Calculated properties

- amorphous InGaZnO4 of low density (5.53 g/cm³), Ga atom (bonded to 4 O; 3.80 Å from the defect) at interstitial H (charge -1; as H on metal; nearest metals Zn at 1.7 Å, Zn at 1.7 Å, Ga at 3.3 Å, Zn at 3.5 Å and In at 3.7 Å): LAK on r2SCAN geometries (remark: such values missed their lab check; a learned potential made the glass; usually not the lowest form at this charge) nuclear quadrupole coupling constant C_Q of ⁷¹Ga -11.1 MHz
- CF3 on α-cristobalite SiO2(101) with 4.9 single silanols per nm², molecular adsorbate, areal density 0.61 nm⁻²: ωB97M-V//r2SCAN+rVV10 (remark: the same calculation in r2SCAN+rVV10 missed its lab check; at best metastable, as a reacted form is lower in r2SCAN+rVV10) binding energy to the surface (negative if bound) -0.25 eV
- V_O near the orthorhombic Hf0.5Zr0.5O2(100)/amorphous SiO2 interface, 0.3 Å into the orthorhombic Hf0.5Zr0.5O2 from interface 2, total charge +1, reaction: H in the O vacancy → the vacancy + H on a nearby anion: r²SCAN (remark: one path at one site in one model; only H's modes are counted; not checked against measurements) zero-point vibrational energy (ZPVE) correction to the forward barrier height, with H -0.074 eV, zero-point energy correction to the forward activation energy, with deuterium -0.052 eV, zero-point energy correction to the reverse barrier for hydrogen -0.160 eV, ΔZPE of the reverse barrier with deuterium -0.114 eV, reaction-energy shift from zero-point motion for ¹H 0.087 eV, reaction ZPE change, products minus reactants, with D 0.061 eV
- fluorinated monoclinic HfO2(001), with 7.6 bridging F per nm², recoil ejection of F from the surface, kick 25° from the outward normal at a random open azimuth to the F atom, which has 2 F-Hf bonds to the surface and is outermost, 1.06 nm² cell at 0 K: PBEsol on r2SCAN geometries (remark: not checked against measurements) E_removal (neutral F to infinite separation, unrelaxed) 7.58 eV
- amorphous TiO2 with 4.1 OH per nm², reaction HfCp(OMe)3 → Hf(C5H5)(OMe)2* + OMe* (HfCp(OMe)3 = (cyclopentadienyl)trimethoxohafnium), 1.46 nm² cell: ωB97M-V//r2SCAN+rVV10 (remark: r2SCAN+rVV10 missed its lab check on barriers; one patch of a glass that a learned potential made; the saddle may be that of another motion) energy barrier with respect to the adsorbed state 0.71 eV, apparent activation energy relative to the separated reactants -1.69 eV
- adsorbate-free Ru (0001) facet, O atom (bonded to 3 Ru of the surface; one of 2 alike) of reacted RuO4 (split into O2Ru (on Ru) and 2 × O (on Ru)), adsorbed at a surface density of 0.99 × 10¹⁴ per cm²: r2SCAN ΔSCF on r2SCAN+rVV10 geometries (remark: its lab check passed, but had no case like this; other products may be lower) O 1s BE (vs. EF, one-point calibration to experiment) 530.22 eV
- HfO2 in the monoclinic P21/c phase with cation-site fractions of 3.12% La and 3.12% Al and a compensating O-site vacancy fraction of 1.56%, fully relaxed, single Hf30LaAlO63 SQS: r²SCAN (remark: not checked against measurements) mean high-frequency relative permittivity 4.50
- cyclo[C(CHCH2)CHCHCHCH]* → cyclo[C(CHCH)CHCHCHCH]* + H* on Mo(110): rev-vdW-DF2 (remark: not checked against measurements) energy change of the surface reaction, each species adsorbed on its own -0.38 eV